transition-state theory on RPBE//r²SCAN+rVV10 run on α-cristobalite SiO2(101) with 4.9 Si-H per nm², etch step (*O)3SiH + H2O(g) → (*O)3Si(OH) + H2(g) (H2O replacing H), cell area 1.63 nm² (remark: r2SCAN+rVV10 missed its lab check on barriers) finished: base-10 logarithm of the reaction rate in s⁻¹ per unoccupied site, starting from the gaseous reactant at 1 Torr and 25 °C = -26.6, base-10 logarithm of the reaction rate in s⁻¹ per unoccupied site, starting from the gaseous reactant at 1 Torr and 250 °C = -14.3, base-10 logarithm of the reaction rate in s⁻¹ per unoccupied site, starting from the gaseous reactant at 1 Torr and 600 °C = -7.6
transition-state theory on ωB97M-V//r²SCAN+rVV10 run on mono-F-terminated Si(100)-(2×1) (one F bonded to each dimer atom), etch step (*Si)2(*SiF)SiF + HF(g) → (*Si)(*SiF)SiF2 + *SiH (HF breaking the Si-Si back bond), 1.18 nm² supercell (remark: r2SCAN+rVV10 missed its lab check on barriers) finished: log10 of the rate per vacant site in s⁻¹ for barrier crossing from the gas phase, 1 Torr and 25 °C = -18.4, log10 of the rate per vacant site in s⁻¹ for barrier crossing from the gas phase, 1 Torr and 250 °C = -9.2, log10 of the rate per vacant site in s⁻¹ for barrier crossing from the gas phase, 1 Torr and 600 °C = -4.2, base-10 logarithm of the forward rate constant in s⁻¹ at 25 °C, with the adsorbed state as the initial state = -15.3, base-10 logarithm of the forward rate constant in s⁻¹ at 250 °C, with the adsorbed state as the initial state = -3.5, base-10 logarithm of the forward rate constant in s⁻¹ at 600 °C, with the adsorbed state as the initial state = 2.8
transition-state theory on RPBE//r²SCAN+rVV10 run on bare palladium (111) facet, etch step CH3Cl(g) → CH3 (on 1 Pd) + Cl (on 3 Pd) (CH3Cl breaking its C-Cl bond), 1.05 nm² supercell (remark: not checked against measurements; its electronic state is in doubt) finished: log10 of the rate per vacant site in s⁻¹ for barrier crossing from the gas phase, 1 Torr and 25 °C = -16.1, log10 of the rate per vacant site in s⁻¹ for barrier crossing from the gas phase, 1 Torr and 250 °C = -7.6, log10 of the rate per vacant site in s⁻¹ for barrier crossing from the gas phase, 1 Torr and 600 °C = -2.7
transition-state theory on HSE06-D3(BJ)//r²SCAN+rVV10 with a ωB97M-V cluster correction run on slab of Ge(111) whose top-layer atoms are each capped with one H, etch step (*Ge)SiHF2 + H2O(g) → *GeH + SiHF2(OH)(g) (H2O breaking the last Si-Ge back bond), cell area 1.25 nm² (remark: r2SCAN+rVV10 missed its lab check on barriers) finished: base-10 logarithm of the reaction rate in s⁻¹ per unoccupied site, starting from the gaseous reactant at 1 Torr and 25 °C = -15.2, base-10 logarithm of the reaction rate in s⁻¹ per unoccupied site, starting from the gaseous reactant at 1 Torr and 250 °C = -8.0, base-10 logarithm of the reaction rate in s⁻¹ per unoccupied site, starting from the gaseous reactant at 1 Torr and 600 °C = -4.1, log10 of the forward rate constant (s⁻¹) at 25 °C, starting from the adsorbed reactant = -8.2, log10 of the forward rate constant (s⁻¹) at 250 °C, starting from the adsorbed reactant = 0.3
transition-state theory on rev-vdW-DF2//r²SCAN+rVV10 run on 4H-SiC(0001) with bilayer-height steps and H termination away from the reaction site, reaction SiCl3CH3(g) → SiCl2CH3* + Cl* (dissociative adsorption; SiCl2CH3 goes to the C atom and Cl to the Si atom) at an atom of a step's edge and a top atom bonded to it (bare C and bare Si), 2.62 nm² supercell (remark: r2SCAN+rVV10 missed its lab check on barriers) finished: log₁₀ of the rate of crossing the barrier from the gas, per free site, in s⁻¹, at p = 1 Torr and T = 1100 °C = 1.3, log₁₀ of the rate of crossing the barrier from the gas, per free site, in s⁻¹, at p = 1 Torr and T = 1350 °C = 1.3, log₁₀ of the rate of crossing the barrier from the gas, per free site, in s⁻¹, at p = 1 Torr and T = 1600 °C = 1.3, base-10 logarithm of the rate constant (s⁻¹) at 1100 °C, with the adsorbed state as the initial state = 10.6, base-10 logarithm of the rate constant (s⁻¹) at 1350 °C, with the adsorbed state as the initial state = 10.8, base-10 logarithm of the rate constant (s⁻¹) at 1600 °C, with the adsorbed state as the initial state = 10.9
transition-state theory on HSE06-D3(BJ)//r²SCAN+rVV10 run on clean 2×1 surface of pseudomorphic Si0.5Ge0.5(001) with the Si in-plane lattice parameter (in-plane strain −2.0%), reaction SiH4(g) → SiH3* + H* (dissociative adsorption) at the two atoms of one dimer (bare Ge and bare Ge), 2.36 nm² supercell (remark: r2SCAN+rVV10 missed its lab check on barriers; one random arrangement of the alloy) finished: log₁₀ of the rate of crossing the barrier from the gas, per free site, in s⁻¹, at p = 1 Torr and T = 400 °C = 0.9, log₁₀ of the rate of crossing the barrier from the gas, per free site, in s⁻¹, at p = 1 Torr and T = 600 °C = 1.5, log₁₀ of the rate of crossing the barrier from the gas, per free site, in s⁻¹, at p = 1 Torr and T = 800 °C = 1.9, log₁₀ of the rate of crossing the barrier from the gas, per free site, in s⁻¹, at p = 1 Torr and T = 1000 °C = 2.2, base-10 logarithm of the rate constant (s⁻¹) at 400 °C, with the adsorbed state as the initial state = 7.1, base-10 logarithm of the rate constant (s⁻¹) at 600 °C, with the adsorbed state as the initial state = 8.1
transition-state theory on r²SCAN+rVV10 run on β-Si3N4(0001) surface with 6.0 NH2 groups and 6.0 NH groups per nm², etch step (*N)2(*NH)ZrF + H2O(g) → (*N)2ZrF(OH)···*NH2 (H2O adding across the Zr-N back bond (to *NH); Zr in place of the reacting Si atom; the site also has a dative bond to *NH), cell area 1.50 nm² (remark: this method missed its lab check on barriers) finished: base-10 logarithm of the reaction rate in s⁻¹ per unoccupied site, starting from the gaseous reactant at 1 Torr and 250 °C = 4.9, base-10 logarithm of the reaction rate in s⁻¹ per unoccupied site, starting from the gaseous reactant at 1 Torr and 600 °C = 3.5, log10 of the forward rate constant (s⁻¹) at 25 °C, starting from the adsorbed reactant = 6.8, log10 of the forward rate constant (s⁻¹) at 250 °C, starting from the adsorbed reactant = 9.5, log10 of the forward rate constant (s⁻¹) at 600 °C, starting from the adsorbed reactant = 10.9
transition-state theory on RPBE//r²SCAN+rVV10 run on (001)-(2×1) surface of Ge0.875Sn0.125 strained to germanium (−1.9%), hydrogen-terminated away from the reaction site, reaction SiHCl3(g) → SiHCl2* + Cl* (dissociative adsorption) at the two atoms of one dimer (bare Ge and bare Ge), 2.56 nm² supercell (remark: r2SCAN+rVV10 missed its lab check on barriers; a barrierless path may exist; one random arrangement of the alloy) finished: log₁₀ of the rate of crossing the barrier from the gas, per free site, in s⁻¹, at p = 1 Torr and T = 300 °C = -6.5, log₁₀ of the rate of crossing the barrier from the gas, per free site, in s⁻¹, at p = 1 Torr and T = 400 °C = -5.4, log₁₀ of the rate of crossing the barrier from the gas, per free site, in s⁻¹, at p = 1 Torr and T = 500 °C = -4.6
transition-state theory on rev-vdW-DF2//r²SCAN+rVV10 run on (2×1) structure of the clean Si0.75Ge0.25(001) surface, reaction SiH3CH3(g) → SiH2CH3* + H* (dissociative adsorption) at the two atoms of one dimer (bare Si and bare Si), 2.41 nm² supercell (remark: r2SCAN+rVV10 missed its lab check on barriers; one random arrangement of the alloy) finished: log₁₀ of the rate of crossing the barrier from the gas, per free site, in s⁻¹, at p = 1 Torr and T = 400 °C = 2.4, log₁₀ of the rate of crossing the barrier from the gas, per free site, in s⁻¹, at p = 1 Torr and T = 600 °C = 2.4, log₁₀ of the rate of crossing the barrier from the gas, per free site, in s⁻¹, at p = 1 Torr and T = 800 °C = 2.4, log₁₀ of the rate of crossing the barrier from the gas, per free site, in s⁻¹, at p = 1 Torr and T = 1000 °C = 2.4, base-10 logarithm of the rate constant (s⁻¹) at 400 °C, with the adsorbed state as the initial state = 9.0, base-10 logarithm of the rate constant (s⁻¹) at 600 °C, with the adsorbed state as the initial state = 9.7